Simulation summary

mTASK predicts that InAl<sub>3</sub>As<sub>3</sub>P [Amm2, No. 38] (+4.5% shear deformation between [100] and [001]) has an onset of the high-absorption region (α ≥ 10/μm) of 3.596 eV, a spectral reflectance at 589 nm of 22.01 %, a RI at 589 nm of 2.767, an imaginary refractive index (589 nm) of 0.000, a RI at 193 nm of 2.269 and an imaginary refractive index (193 nm) of 2.743. r²SCAN gives MgLa<sub>2</sub>ZrO<sub>6</sub> [R-3, No. 148] (+1.5% biaxial (0001) strain at constant perpendicular cell length) an onset of the high-absorption region (α ≥ 10/μm) of 5.101 eV, a spectral reflectance at 589 nm of 13.55 %, a RI at 589 nm of 2.165, an imaginary refractive index (589 nm) of 0.000, a RI at 193 nm of 2.403 and an imaginary refractive index (193 nm) of 0.989. r²SCAN predicts that NaK3ZrSe2S2 [Cmm2] has an onset of the high-absorption region (α ≥ 10/μm) of 3.658 eV, a spectral reflectance at 589 nm of 7.609 %, a RI at 589 nm of 1.762, an imaginary refractive index (589 nm) of 0.000, a RI at 193 nm of 1.192 and an imaginary refractive index (193 nm) of 1.008. mBJ gives AgH4WNTe4 [I-4] an onset of the high-absorption region (α ≥ 10/μm) of 1.134 eV, a spectral reflectance at 589 nm of 33.24 %, a RI at 589 nm of 3.162, an imaginary refractive index (589 nm) of 1.274, a RI at 193 nm of 1.949 and an imaginary refractive index (193 nm) of 1.467. PBEsol predicts that Ca<sub>4</sub>HfPtO<sub>8</sub> [P2/m, No. 10] has an onset of the high-absorption region (α ≥ 10/μm) of 3.454 eV, a spectral reflectance at 589 nm of 16.59 %, a RI at 589 nm of 2.374, an imaginary refractive index (589 nm) of 0.024, a RI at 193 nm of 2.155 and an imaginary refractive index (193 nm) of 1.094. AM05 predicts that Ca<sub>4</sub>TeSF<sub>4</sub> [Cmmm, No. 65] has an onset of the high-absorption region (α ≥ 10/μm) of 3.093 eV, a spectral reflectance at 589 nm of 16.92 %, a RI at 589 nm of 2.397, an imaginary refractive index (589 nm) of 0.000, a RI at 193 nm of 1.500 and an imaginary refractive index (193 nm) of 1.560. PBEsol predicts that chalcopyrite MgSiAs2 [I-42d] has an onset of the high-absorption region (α ≥ 10/μm) of 2.153 eV, a spectral reflectance at 589 nm of 40.42 %, a RI at 589 nm of 4.464, an imaginary refractive index (589 nm) of 0.338, a RI at 193 nm of 1.267 and an imaginary refractive index (193 nm) of 2.510. PBEsol gives Cu<sub>2</sub>SiSe<sub>3</sub> [Cc, No. 9] (+4.5% biaxial (100) strain at constant perpendicular cell length) an onset of the high-absorption region (α ≥ 10/μm) of 0.899 eV, a spectral reflectance at 589 nm of 31.97 %, a RI at 589 nm of 3.155, an imaginary refractive index (589 nm) of 1.135, a RI at 193 nm of 2.092 and an imaginary refractive index (193 nm) of 2.133. PBEsol predicts that AgNaIn<sub>2</sub>Te<sub>4</sub> [I-42m, No. 121] has an onset of the high-absorption region (α ≥ 10/μm) of 1.492 eV, a spectral reflectance at 589 nm of 29.50 %, a RI at 589 nm of 3.166, an imaginary refractive index (589 nm) of 0.779, a RI at 193 nm of 1.177 and an imaginary refractive index (193 nm) of 2.030. HSE06 predicts that BiAlCl6 [R-3] has an onset of the high-absorption region (α ≥ 10/μm) of 4.500 eV, a spectral reflectance at 589 nm of 12.93 %, a RI at 589 nm of 2.123, an imaginary refractive index (589 nm) of 0.000, a RI at 193 nm of 1.885 and an imaginary refractive index (193 nm) of 1.492. HSE06 predicts that Mg2Hg5S5Se2 [Cm] has an onset of the high-absorption region (α ≥ 10/μm) of 2.275 eV, a spectral reflectance at 589 nm of 22.21 %, a RI at 589 nm of 2.713, an imaginary refractive index (589 nm) of 0.405, a RI at 193 nm of 2.289 and an imaginary refractive index (193 nm) of 1.069. r²SCAN predicts that BaGeAs2O8 [C2/m] has an onset of the high-absorption region (α ≥ 10/μm) of 5.225 eV, a spectral reflectance at 589 nm of 8.639 %, a RI at 589 nm of 1.833, an imaginary refractive index (589 nm) of 0.000, a RI at 193 nm of 2.168 and an imaginary refractive index (193 nm) of 0.451. r²SCAN gives CsCaSbCl<sub>6</sub> [P312, No. 149] ((0001) in-plane biaxial strain of -0.5%) an onset of the high-absorption region (α ≥ 10/μm) of 3.925 eV, a spectral reflectance at 589 nm of 9.171 %, a RI at 589 nm of 1.869, an imaginary refractive index (589 nm) of 0.000, a RI at 193 nm of 1.889 and an imaginary refractive index (193 nm) of 1.952. Measurements on unstrained GeS (Pnma) find a refractive index of 3.48 (at 589 nm). rev-vdW-DF2 gives orthorhombic GeS (+1.8% shear deformation between [010] and [001]) an onset of the high-absorption region (α ≥ 10/μm) of 1.807 eV, a spectral reflectance at 589 nm of 45.08 %, a RI at 589 nm of 4.839, a RI at 193 nm of 1.143 and an imaginary refractive index (193 nm) of 2.564. r²SCAN+rVV10 predicts that Pb<sub>5</sub>HgS<sub>3</sub>Te<sub>3</sub> [P3m1, No. 156] has an onset of the high-absorption region (α ≥ 10/μm) of 1.105 eV, a spectral reflectance at 589 nm of 53.10 %, a RI at 589 nm of 5.261, an imaginary refractive index (589 nm) of 2.381, a RI at 193 nm of 1.223 and an imaginary refractive index (193 nm) of 1.570. r²SCAN gives Mg<sub>3</sub>BN<sub>3</sub> [P4/mmm, No. 123] an onset of the high-absorption region (α ≥ 10/μm) of 3.821 eV, a spectral reflectance at 589 nm of 13.75 %, a RI at 589 nm of 2.168, an imaginary refractive index (589 nm) of 0.137, a RI at 193 nm of 2.312 and an imaginary refractive index (193 nm) of 0.756.